| formula | system | method | remark | s-like net spin within the atom's PAW radius [electrons] | spin-up minus spin-down p occupancy of the atom's PAW sphere [electrons] | d spin density integrated over the atom's PAW sphere [electrons] |
|---|---|---|---|---|---|---|
| amorphous InGaZnO4 of low density (5.53 g/cm³) | In atom (neighbours O at 2.12, 2.15 and 2.17 Å; H at 1.78 Å; nearest metal Ga at 3.34 Å; 1.78 Å from the defect) at an O vacancy holding one H (charge 0; as H on metal; the missing O was bonded to 4 In; nearest metals In at 2.1 Å, In at 2.2 Å, In at 2.6 Å, In at 2.7 Å and Ga at 3.6 Å) | HSE06 on r2SCAN geometries | a learned potential made the glass; this form is never the stable one in HSE06 | 0.024 | 0.062 | 0.008 |